Crystal & Theory & Remark & E$_{TS}$ − E$_{min}$, with min the local minimum just before the transition state [eV] & Transition-state energy relative to the local minimum just after it on the reaction path [eV] \\
\hline
reaction SiBr3Cl* → SiBr2Cl* + Br* on hexagonal MoSi2(10-11) & non-spin-polarized r2SCAN+rVV10//rev-vdW-DF2 in VASP & the same calculation in rev-vdW-DF2 missed its lab check; these minima needn't be the lowest & 0.637 & 1.708 \\
surface reaction CHCHCH_ads → C$_{2}$H$_{2}$_ads + CH_ads over Pt(111) & non-spin-polarized r2SCAN+rVV10//rev-vdW-DF2 in VASP & the same calculation in rev-vdW-DF2 missed its lab check; these minima needn't be the lowest & 1.147 & 1.394 \\
reaction Ir(C2H4)(Cp)* → Ir(Cp)* + C2H4* on Ir(100) & non-spin-polarized r2SCAN+rVV10//rev-vdW-DF2 in VASP & the same calculation in rev-vdW-DF2 missed its lab check; these minima needn't be the lowest & 0.190 & 0.680 \\